Simulation summary

adsorption structure of SnCl$_{4}$ on unterminated cubic TaN(100), distorted (coverage 0.65 per nm², intact) was studied in r2SCAN+rVV10 (remark: partly dissociated, with a bond stretched by over 18%; the thin slab distorts; the surface is metastable, as it has a lower form; at best metastable, as a reacted form is lower in r2SCAN+rVV10), where its surface deformation energy equals 0.87 eV, its E$_{def}$(adsorbate) equals 4.74 eV, its adsorbate-surface interaction energy E$_{int}$ at the adsorbed geometry equals -12.41 eV, its nonlocal correlation contribution to the adsorption energy (dispersion) equals -0.70 eV, its ΔZPVE upon adsorption equals 0.02 eV and its maximum adsorbate vibrational wavenumber (harmonic approximation) equals 264 cm-1.